Computed values

When the reaction Cl* + H* → HCl (ligand's removal by adsorbed hydrogen; following HCl → Cl* + H*) on bare Ru(0001) (1.01 nm² cell) is calculated with RPBE//r2SCAN+rVV10 (remark: not checked against measurements), the energy change of reaction, final state = separated products is 1.63 eV, the reaction energy ΔE before by-product desorption, products adsorbed is 1.77 eV and the desorption energy of the gas-phase product is -0.14 eV.

When 2H-MoS2 (space group P63/mmc) with Nb replacing 2% of the Mo atoms (3.7×10²⁰ cm⁻³) (ordered uncharged dopants in a bulk layered crystal, r2SCAN+rVV10-optimized lattice of the undoped material, spin-orbit effects ignored) is calculated with TASK on r2SCAN+rVV10 geometries (remark: not checked against measurements), the free holes per dopant is 1.

We ran transition-state theory on rev-vdW-DF2//r2SCAN+rVV10 on the reaction Hf(MeCp)2Me(OMe) → Hf(MeCp)2(OMe)* + Me* (Hf(MeCp)2Me(OMe) = methoxo(methyl)bis(methylcyclopentadienyl)hafnium) at a full inhibitor layer of acetic acid (bound by AcOH → C2H3O2* + ½ H2; 6.7 per nm²) on bare Cu(111) (1.48 nm² cell, gas at 10 Pa) (remark: not checked against measurements; a higher saddle may lie on the way; a lower path may exist; a product has no bond to the surface, and might desorb; an unconfirmed saddle; its electronic state is in doubt; the inhibitors move aside, over an unknown barrier; the product can fall back, so it assumes a further step that takes 1 s; with estimated vibrations) and found that its log10 of the net rate per site in s⁻¹ at 150 °C, for this reaction in the absence of competing ones is -31.0, its log10 of the net rate per site in s⁻¹ at 250 °C, for this reaction in the absence of competing ones is -26.1 and its log10 of the net rate per site in s⁻¹ at 350 °C, for this reaction in the absence of competing ones is -24.2.

We ran optB88-vdW//rev-vdW-DF2 on the reaction 6 AlH3(N(CH3)3)(g) + 1/2 [ScBr3]2(g) → Al3Sc(s) + 3 AlBr(g) + 6 N(CH3)3(g) + 9 H2(g) (remark: this method missed its lab check, putting depositions too far uphill) and found that its ΔE_elec of reaction is 5.57 eV, its ΔG_rxn (200 °C, each gas at 1 bar) is -1.75 eV, its ΔG_rxn (300 °C, each gas at 1 bar) is -3.16 eV and its ΔG_rxn (400 °C, each gas at 1 bar) is -4.59 eV.

When the reaction N-H* + Hf(NEtMe)4 → N-Hf(NEtMe)3* + HNEtMe (Hf(NEtMe)4 = tetrakis(ethylmethylamido)hafnium) at a full inhibitor layer of acetic acid (bound by AcOH + NH2* → C2H3O2* + NH3; 4.3 per nm²), less one molecule per cell, on a-Si3N4 surface bearing 4.3 NH2 groups and 4.3 NH groups per nm² (surface cell area 1.16 nm², p = 10 Pa) is calculated with transition-state theory on r2SCAN+rVV10 (remark: not checked against measurements; its edge-sharing tetrahedra may be unusually reactive; one patch of a glass that a learned potential made; the slab has a lower form; with estimated vibrations), the lg(k_rev/s⁻¹), T = 250 °C is 11.5 and the log10 of the probability of reaction per gas-surface collision at 250 °C is -10.3.

When gaseous PtOCl2(CO) is calculated with PW6B95-D3(BJ)//ωB97X-D3(BJ) (remark: the singlet is spin-contaminated, so the true gap may be twice this; strong spin-orbit coupling is left out), the ES − ET is 34.6 kJ mol⁻¹.

When an O atom (bonded to 2 Ga and 1 Zn; 2.83 Å from the defect) at an O vacancy holding one H (charge -1; as H on metal; the missing O was bonded to 2 Ga and 1 Zn; nearest metals Ga at 1.4 Å, Zn at 1.5 Å, Ga at 2.1 Å, Zn at 3.1 Å and Ga at 3.3 Å) in amorphous Ga-Zn oxide (Ga:Zn = 2:1) is calculated with HSE06 on r2SCAN geometries (remark: such values missed their lab check; a learned potential made the glass; metals trap two of the electrons, and in HSE06 such forms are almost never as stable as charge +1), the C_Q (e²qQ/h) of ¹⁷O is 5.07 MHz.

When a Ta_{i} center in diamond cubic Si (charge +1, spin 1, about C3v symmetry, nucleus: Si with 4 Si at 2.35 to 2.44 Å and 1 Ta at 2.75 Å, 2.75 Å from the atom with the most spin, mean of 3 alike) is calculated with r2SCAN on HSE06 geometries (remark: the ground state is unsure; sensitive to the k-mesh), the integrated spin magnetization in the atom's Voronoi volume is 0.126 electrons.

We ran ωB97M-V//ωB97X-D3(BJ) on the gas-phase dissociation NbCl5(CO)⁺ → NbCl4(CO)⁺ + Cl (remark: not checked against measurements) and found that its D(0 K) is 0.62 eV.

When the reaction Pt(CH3)3(Cp)* → Pt(CH3)2(Cp)* + CH3* on Si-terminated PtSi(011) (axes b < a < c) is calculated with harmonic transition-state theory on RPBE//rev-vdW-DF2, the log10 of the site-normalized backward rate constant in s⁻¹ at unit coverages, 300 °C is -10.5 and the log10 of the probability of reaction per surface impingement from the gas at 300 °C is -11.4.

We ran HSE06 on r2SCAN geometries on a Zn atom (with a share of the trapped electrons; neighbours O at 1.91 and 2.03 Å; nearest metal Ga at 2.50 Å; 1.75 Å from the defect) at an O vacancy (charge 0; the missing O was bonded to 1 Ga and 3 Zn; nearest metals Zn at 1.7 Å, Ga at 1.8 Å, Zn at 2.2 Å, Zn at 3.3 Å and Zn at 3.5 Å) in InGaZnO4 in a low-density amorphous state at 5.53 g/cm³ (remark: such values missed their lab check; a learned potential made the glass) and found that its ⁶⁷Zn quadrupolar coupling constant C_Q is 39.4 MHz and its quadrupolar asymmetry parameter ηQ is 0.66.

We ran r2SCAN-D4/SMD//B3LYP-D4 on the aqueous cleavage of the Si-O bond of Si(OH)2F-OSiH3 (a cluster model of SiO2) by acid hydrolysis with H3O⁺ (1 further explicit water, etchant at 1 mol/L, associative path) (remark: this method missed its lab check; the change with temperature is unreliable; a structure keeps a stray imaginary mode; with so few waters the separated reactants lie too high, so the etchant seems too reactive) and found that its per-bond log10 TST rate (rate in s⁻¹) for 1 M etchant at T = 80 °C is -0.7 and its per-bond log10 TST rate (rate in s⁻¹) for 1 M etchant at T = 160 °C is 0.4.